We ran LAK on r2SCAN geometries on Bi-doped β-Ga2O3 (C2/m, 1.67% of Ga sites substituted, 6.3×10²⁰ cm⁻³) (periodic array of neutral dopants, site beside 6 O, at the undoped r2SCAN lattice, no spin-orbit coupling) (remark: not checked against measurements; one dopant per cell can't show mixed charge states) and found that its number of mobile carriers per dopant in the bands of the host is 0.00. When an O vacancy near the interface of monoclinic ZrO2(001) on amorphous SiO2 (0.5 Å into the monoclinic ZrO2 from interface 2, at a site bonded to 1 Si + 2 Zr) is calculated with TASK (remark: one site in one model; a nearby site is lower; a lower state of another sort isn't counted; the same calculation in HSE06 missed its lab check), the ε(+2/0) − E_VBM (monoclinic ZrO2) is 3.74 eV. We ran r2SCAN on a C DB with three Si nearest neighbours near the interface of SiO2/4H-SiC, polar faces (0.8 Å into the 4H-SiC from interface 2, the C face, (000-1), of 4H-SiC against SiO2, total charge 0, reaction: C-F → bare C + F in a nearby bond) (remark: one path at one site in one model; the products have a lower arrangement; not checked against measurements) and found that its ΔE = E_final − E_initial is 4.43 eV. We ran rev-vdW-DF2 with HSE06 band edges on the Te_P defect in zinc-blende gallium(III) phosphide (with the pure elements as reservoirs) (remark: not checked against measurements) and found that its ΔHf (EF = E_VBM + Eg/2) is 1.11 eV and its lowest-formation-energy charge state at midgap is 1 e. When La/H co-substituted polar orthorhombic ZrO2, La at 6.25% of the cation sublattice and H at 3.12% of the anion sublattice (stress-free, one quasi-random Zr30La2O62H2 cell, uniform polarization reversal with the polar and spacer layers swapping roles) is calculated with r2SCAN (remark: not checked against measurements), the polarisation switching barrier is 55.8 meV per formula unit, the E_reversed − E_initial (dopants fixed in place) is 32.3 meV per formula unit and the Ps along c (ΔP/2) is 47.2 μC/cm2. When a 2-atom Re cluster on monolayer WS2 (unreacted with the surface) is calculated with PBEsol (remark: the same calculation in r2SCAN+rVV10 missed its lab check; rests on an intact structure that is metastable against reacting with the surface), the relative energy of the upright or heaped isomer with respect to the flat-lying isomer is -0.71 eV. When the La_Zr-H_i associate in ordered Hf0.5Zr0.5O2 in Pc (polar orthorhombic phase, Hf and Zr in alternate (001) planes, charge +1, spin 1/2, about C1 symmetry) is calculated with PBEsol on HSE06 geometries (remark: a lower, rearranged state exists), the net spin magnetization summed over all H sites is 0.00 electrons, the net spin magnetization summed over all Hf sites is 0.00 electrons, the net spin magnetization summed over all La sites is 0.04 electrons, the net spin magnetization summed over all O sites is 0.98 electrons and the net spin magnetization summed over all Zr sites is -0.01 electrons. We ran LDA on polar orthorhombic (Pca21) ZrO2 with Mg on 6.25% of the cation sites and Mo on 6.25% of the cation sites (stress-free, one quasi-random Zr28Mg2Mo2O64 cell, single domain, axis 1 the long one and 3 along the polarization as counted from fluorite) (remark: not checked against measurements) and found that its elastic tensor component C11 is 360 GPa, its elastic tensor component C22 is 369 GPa, its elastic tensor component C33 is 356 GPa, its elastic tensor component C23 is 124 GPa, its elastic tensor component C13 is 111 GPa and its elastic tensor component C12 is 146 GPa. When Ni(CH2CHCH2)2* dissociation to Ni(CH2CHCH2)* and CH2CHCH2* on Al–Ni-terminated NiAl(110) with an adlayer of 12.8 Al atoms nm⁻² (0.94 nm² cell) is calculated with harmonic transition-state theory on RPBE//rev-vdW-DF2 (remark: the surface itself rearranges; may be too fast, as any rise to the separated fragments isn't counted), the log10 of the reaction probability per incident gas molecule at 300 °C is 0.0. When an extra Ir atom in amorphous GeO2 (Fermi level at mid-gap) is calculated with HSE06 on r2SCAN geometries (remark: not checked against measurements; a learned potential made the glass), the thermodynamically stable charge state is 1 e. We ran harmonic transition-state theory on optB88-vdW//rev-vdW-DF2 on the reaction O2* → 2 O* on Ru(10-15) precovered with 0.6 cymene per nm² (1.69 nm² cell, cymene: p-cymene) (remark: the same calculation in rev-vdW-DF2 missed its lab check on clean surfaces' barriers; the search may have missed a lower arrangement of the layer; any barrier to entering the layer is left out) and found that its log10 of the reactive uptake coefficient at 300 °C, excluding site blocking by the layer is 0.0. We ran harmonic transition-state theory on optB88-vdW//rev-vdW-DF2 on the reaction MoO2(acac)2* → MoO2(CH3C(O)CC(CH3)O)(acac)* + H* on Mo(110) precovered with 4.6 O per nm² (1.75 nm² cell, acac: acetylacetonate) (remark: the same calculation in rev-vdW-DF2 missed its lab check on clean surfaces' barriers; may be too fast, as any rise to the separated fragments isn't counted) and found that its log10 of the forward rate constant in s⁻¹ at 200 °C is 6.9, its log10 of the forward rate constant in s⁻¹ at 300 °C is 8.0, its log10 of the forward rate constant in s⁻¹ at 400 °C is 8.8 and its log10 of the reactive uptake coefficient at 300 °C, excluding site blocking by the layer is 0.0.